tetragonal Cu2ZnGeS4(001)/tetragonal ZrO2(001) stack by r2SCAN+rVV10 → interfacial work of separation 0.870 J/m², shortest nearest-neighbor distance across the interface 2.08 Å, interface dipole 0.203 eV
hexagonal WB2(0001)/spinel Mg2GeO4(111) stack by r2SCAN+rVV10 (remark: this method failed a lab check: work of separation) → interfacial work of separation 3.48 J/m²
F-43m ScNiSb(100) on Pnma YCuS2(100) by r2SCAN+rVV10 → interfacial work of separation 1.03 J/m², shortest nearest-neighbor distance across the interface 2.19 Å, interface dipole -0.571 eV
P63/mmc SrAgP(10-10) on P63/mmc MoTe2(0001) by r2SCAN+rVV10 → interfacial work of separation 0.422 J/m², shortest nearest-neighbor distance across the interface 2.86 Å, interface dipole -0.742 eV